- AgBi4F13 in I-4, Bi self-interstitial: r2SCAN with HSE06 band edges (remark: further charges may be stable) unpaired electrons (charge +3) 0.00, unpaired electrons (charge +2) 1, unpaired electrons (charge +1) 0.00, unpaired electrons (charge -3) 0.00
- Na2B12I12 in P-1, B vacancy, site 2i at 0.31 0.52 0.04: r2SCAN+rVV10 with HSE06 band edges unpaired electrons (charge +1) 0.00, unpaired electrons (charge 0) 1, unpaired electrons (charge -1) 0.00
- ordered MoSe0.5S1.5 in P3m1, Re at the Mo position, on the 1b lattice site, (x, y, z) = (1/3, 2/3, 0.49): r2SCAN+rVV10 with HSE06 band edges (remark: further charges may be stable) unpaired electrons (charge +1) 0.00, unpaired electrons (charge 0) 1
- CaY2ZrO6 in R3, Ca vacancy: r2SCAN with HSE06 band edges (remark: further charges may be stable) unpaired electrons (charge +3) 1, unpaired electrons (charge +2) 0.00, unpaired electrons (charge -1) 1, unpaired electrons (charge -2) 0.00
- Fr2ZrW3O12 in C2, Zr self-interstitial: r2SCAN with HSE06 band edges unpaired electrons (charge +4) 0.00, unpaired electrons (charge +3) 1
- Ag2MgSiTe4 in I-42m, Al at the Mg position: r2SCAN+rVV10 with HSE06 band edges unpaired electrons (charge +1) 0.00, unpaired electrons (charge 0) 1
- In2TeSe4 in I4/m, In vacancy: r2SCAN+rVV10 with HSE06 band edges unpaired electrons (charge +1) 0.00, unpaired electrons (charge 0) 1, unpaired electrons (charge -1) 2
- Cs2Te2 in Pbam, Cs vacancy: r2SCAN+rVV10 with HSE06 band edges (remark: further charges may be stable) unpaired electrons (charge 0) 1, unpaired electrons (charge -1) 0.00